DFT results

[ωB97X-D3(BJ)] gaseous Sb(iPr)Cl2⁺, doublet, cation of: dichloro(isopropyl)antimony: distance between the central Sb atom and a coordinating C atom = 2.360 angstrom, distance between the central Sb atom and a coordinating Cl atom = 2.268 angstrom, minimum bond angle θ(C–Sb–Cl) = 100 deg, ∠(C–Sb–Cl)_max = 103 deg, θ(Cl–Sb–Cl) = 100 deg
[ωB97X-D3(BJ)] gaseous Sb(CF3)2⁻, singlet, anion of: bis(trifluoromethyl)antimony: distance between the central Sb atom and a coordinating C atom = 2.208 angstrom, θ(C–Sb–C) = 91 deg
[PBE0-D3(BJ)] gaseous SbMe2(OH): d(Sb-C), centre to ligand = 2.143 angstrom, d(Sb-O), centre to ligand = 1.982 angstrom, intrinsic atomic orbital charge on the central Sb = 0.99 e, Q_Bader of the central Sb = 1.34 e
[ωB97X-D3(BJ)] gaseous SbPhCl2⁻, doublet, anion of: dichloro(phenyl)antimony: distance between the central Sb atom and a coordinating C atom = 2.163 angstrom, distance between the central Sb atom and a coordinating Cl atom = 2.611 angstrom, angle between the Sb–C and Sb–Cl bonds = 91 deg, θ(Cl–Sb–Cl) = 178 deg